[scalar-relativistic r²SCAN] neutral Ge atom interacting with a neutral Sn atom in vacuum, most stable electronic state found, plus sign indicates excess positive charge on the Sn side: electric dipole moment at an internuclear distance of 1.3 Å = 0.36 D, electric dipole moment at an internuclear distance of 1.4 Å = 0.44 D, electric dipole moment at an internuclear distance of 1.5 Å = 0.52 D, electric dipole moment at an internuclear distance of 1.6 Å = 0.59 D, electric dipole moment at an internuclear distance of 1.8 Å = 0.72 D, electric dipole moment at an internuclear distance of 2 Å = 0.58 D
[B2GP-PLYP-D3(BJ)//ωB97X-D3(BJ)] dissociative attachment of a free electron to ZrF₄(C₂H₄) (gas phase, products ZrF₃(C₂H₄)⁻ and F) (remark: not checked against measurements): Eth (thermochemical, 0 K) = 4.16 eV
[r²SCAN with HSE06 band edges] anatase TiO2 (I41/amd), Au on Ti's site (remark: a charge may not be stable; such peaks were too low in GaN): emission peak energy for radiative hole capture in charge state 0 = 1.24 eV
[rev-vdW-DF2] Br(ads) on Mo(321) (remark: this method missed its lab check on binding energies): adsorption free energy in the harmonic approximation at 200 °C and 10 Pa = -3.25 eV, adsorption free energy in the harmonic approximation at 300 °C and 10 Pa = -3.04 eV, adsorption free energy in the harmonic approximation at 400 °C and 10 Pa = -2.84 eV
[PBE0-D3(BJ)//ωB97X-D3(BJ)] the gas-phase dissociative electron attachment e⁻ + BH(NH2)2 → B(NH2)2 + H⁻ (remark: not checked against measurements): Eth (thermochemical, 0 K) = 3.78 eV
[HSE06 on r²SCAN geometries] amorphous InZnO_x (In/Zn = 1/1), In atom (bonded to 5 O at 2.04 to 2.32 Å), quenched sample no. 1, free of defects (remark: such values missed their lab check, which had only other elements; a learned potential made the glass): ¹¹⁵In NMR quadrupolar coupling parameter C_Q = -223 MHz
[r2SCAN] interstitial O in amorphous In-Ga-Zn oxide (In:Ga:Zn = 3:2:1), charge -2, as an oxide ion, with O bonded to Ga at 1.80 Å, In at 2.11 Å, In at 2.56 Å (remark: a learned potential made the glass): harmonic wavenumber of the highest localised defect vibration (host immobilised) = 628 1/cm, AIM charge q(O) of that atom = -1.26 e
[r²SCAN+rVV10] (benzene)(1,3-cyclohexadiene)ruthenium adsorbed on amorphous SiO2 with 4.1 Si-CH3 per nm², molecular adsorption, coverage 0.69 nm⁻² (remark: one small patch, and a learned potential made the glass): surface deformation energy = 0.01 eV, adsorbate preparation energy = 0.01 eV, interaction energy of the strained adsorbate and surface in the distortion/interaction analysis = -0.61 eV, dispersion component of the adsorption energy from the nonlocal correlation functional = -0.43 eV
[transition-state theory with Eckart tunneling on r²SCAN-D4//ωB97X-D3(BJ)] the gas-phase abstraction Ru(C2H5)Cp(CO)2 + NH2 → Ru(CH3CH)Cp(CO)2 + NH3 (remark: not checked against measurements): log₁₀[k∞(100 °C)/(cm³ molec⁻¹ s⁻¹)] = -11.8, log₁₀[k∞(200 °C)/(cm³ molec⁻¹ s⁻¹)] = -12.1, log₁₀[k∞(300 °C)/(cm³ molec⁻¹ s⁻¹)] = -12.3, log₁₀[k∞(400 °C)/(cm³ molec⁻¹ s⁻¹)] = -12.4
[PBEsol on r²SCAN+rVV10 geometries] a free-standing (100) film of 4 cation layers cut from polar orthorhombic (Pca21) ZrO2, polar axis c, in-plane lattice relaxed, with areas as cut, bare (remark: not checked against measurements): E_surf (mean of both faces) = 1.7 J m⁻², energy measured from that of the bulk P21/c monoclinic structure = 744.0 meV per cation, total energy of the corresponding bulk phase relative to the bulk m-phase (P21/c) = 52.3 meV per cation, magnitude of the vacuum-level step across the film = 0.34 eV
[HSE06] 4H-SiC, pair made of carbon-site phosphorus and a silicon monovacancy (PC–VSi), most stable geometry for each charge state (remark: not checked against measurements): ΔE^f (q = -3, EF = Ev, hydrostatic, ΔV/V0 = -1.5%) = 202 meV, ΔE^f (q = -3, EF = Ev, hydrostatic, ΔV/V0 = +1.5%) = -217 meV, strain-induced shift in formation energy under -2% in-plane biaxial strain on (001), q = -3, EF = E_VBM = 395 meV, strain-induced shift in formation energy under +2% in-plane biaxial strain on (001), q = -3, EF = E_VBM = -1085 meV, strain-induced shift in formation energy for charge state q = -3 with EF at the valence band maximum, uniaxial stress along [100], ε = -1% = -68 meV, strain-induced shift in formation energy for charge state q = -3 with EF at the valence band maximum, uniaxial stress along [100], ε = +1% = -264 meV
[B2GP-PLYP-D3(BJ)//ωB97X-D3(BJ)] dissociative electron ionisation of an isolated IrOBr₂ molecule giving neutral IrBr₂, O⁺ and 2 outgoing electrons (remark: not checked against measurements): Eth (thermochemical, 0 K) = 18.33 eV